DFT results

compound  system  functional  d_min(B-W) at the B solute [angstrom]  Bader charge of solute B [e]  volume of the Voronoi polyhedron around the B solute [Å³]
B at the Σ9 (221)[1-10] symmetric tilt grain boundary in bcc W  most stable site, one solute atom per 0.90 nm²  r2SCAN  2.27  -1.03  12.0